r²SCAN run on YCuSn (P4/nmm) finished: shortest Cu–Sn distance = 2.71 Å, shortest Y–Cu distance = 2.97 Å
r²SCAN run on AgN3O4 (Pbca) finished: shortest N–O distance = 1.23 Å, smallest nitrogen–nitrogen separation d_min = 1.35 Å, shortest Ag–N distance = 2.28 Å
r²SCAN run on MoRu6Al5 (Immm) finished: shortest Ru–Al distance = 2.59 Å, shortest Mo–Ru distance = 2.60 Å
r²SCAN run on CaSc3Zr2N6 (C2/m) finished: shortest Zr–N distance = 2.19 Å, shortest Sc–N distance = 2.21 Å, shortest Ca–N distance = 2.38 Å
r2SCAN+rVV10 run on SrC4O4·3H2O (P-1) finished: shortest H–O distance = 0.98 Å, shortest C–O distance = 1.25 Å, shortest Sr–O distance = 2.51 Å
r²SCAN run on Mg2B (R-3m) finished: smallest boron–boron separation d_min = 1.82 Å, shortest Mg–B distance = 2.44 Å, smallest magnesium–magnesium separation d_min = 3.15 Å
r²SCAN run on Cs2DyNp3O12 (R-3m) finished: shortest Np–O distance = 1.92 Å, shortest Dy–O distance = 2.25 Å, shortest Cs–O distance = 3.41 Å
r2SCAN+rVV10 run on Cs3Pu2HfTe6 (C2/m) finished: shortest Hf–Te distance = 2.93 Å, shortest Pu–Te distance = 3.17 Å, shortest Cs–Te distance = 3.72 Å
r2SCAN+rVV10 run on PbEuI4 (P2/m) finished: shortest Eu–I distance = 3.24 Å, shortest Pb–I distance = 3.24 Å
r²SCAN run on Ba2Au3InAl4 (P-4m2) finished: shortest Au–Al distance = 2.64 Å, shortest In–Al distance = 2.78 Å, shortest Ba–Al distance = 3.49 Å
r2SCAN+rVV10 run on C8H10N4OS2 (P2_1) finished: shortest H–N distance = 1.02 Å, shortest C–H distance = 1.08 Å, shortest C–O distance = 1.23 Å, shortest C–N distance = 1.33 Å, shortest C–S distance = 1.65 Å
r2SCAN+rVV10 run on K3Ac2NpTe6 (C2/m) finished: shortest Np–Te distance = 3.20 Å, shortest Ac–Te distance = 3.31 Å, shortest K–Te distance = 3.50 Å
r²SCAN run on Mg6GaSi2 (Immm) finished: smallest silicon–silicon separation d_min = 2.34 Å, shortest Mg–Si distance = 2.69 Å, shortest Mg–Ga distance = 2.89 Å
r²SCAN run on TiV4Mo5 (P4/mmm) finished: shortest V–Mo distance = 2.63 Å, shortest Ti–Mo distance = 2.73 Å
r²SCAN run on Cu2GeTe2S (Imm2) finished: shortest Cu–S distance = 2.26 Å, shortest Ge–S distance = 2.43 Å, shortest Cu–Te distance = 2.55 Å
r2SCAN+rVV10 run on Ba3Ag4As4 (Immm) finished: smallest arsenic–arsenic separation d_min = 2.52 Å, shortest Ag–As distance = 2.75 Å, shortest Ba–Ag distance = 3.32 Å, shortest Ba–As distance = 3.35 Å